Calculated properties

Q: What does ωB97M-V//ωB97X-D3(BJ) give for formation of the Cl⁺ fragment ion from gaseous MoO$_{2}$ClBr⁺ by neutral loss of MoO$_{2}$Br (remark: not checked against measurements)?
A: The fragmentation energy at 0 K is 5.97 eV.

Q: What does ωB97M-V//ωB97X-D3(BJ) give for the gas-phase dissociation IrMeF3⁺ → IrMeF2 + F⁺ (remark: not checked against measurements)?
A: The fragmentation energy at 0 K is 10.53 eV.